Computed values

## o-phase Hf0.5Zr0.5O2(100) on an amorphous SiO2 layer, O vacancy with 2 Al in place of Hf and Zr beside it (charge +2; 1.2 Å into the orthorhombic Hf0.5Zr0.5O2 from the interface; nearest its centre are O at 1.2 Å, Al at 1.7 Å and Al at 1.9 Å) in a stack
PBEsol on HSE06 geometries results
remark: atoms' shifts narrowly missed their lab check; one small model of the interface; the alloy is an ordered stand-in
change in initial-state Zr 3d binding energy caused by the defect at one atom 5.1 Å from its centre: 0.27 eV

## orthorhombic Hf0.5Zr0.5O2 between W(001) electrodes with 6.0 more O per nm², Al on W's site (0.6 Å outside the electrode's outer plane that the polarization points towards; nearest its centre are Al at 0.0 Å, O at 1.8 Å and O at 1.8 Å) in a stack
PBEsol on r2SCAN geometries results
remark: atoms' shifts narrowly missed their lab check; one small model of the interface; the stack has a lower, rebuilt form
change in initial-state Zr 3d binding energy caused by the defect at one atom 3.6 Å from its centre: 0.04 eV
change in initial-state W 4f binding energy caused by the defect at one atom 3.6 Å from its centre: 0.14 eV
change in initial-state Zr 3d binding energy caused by the defect at one atom 3.7 Å from its centre: 0.19 eV
change in initial-state W 4f binding energy caused by the defect at one atom 3.7 Å from its centre: 0.06 eV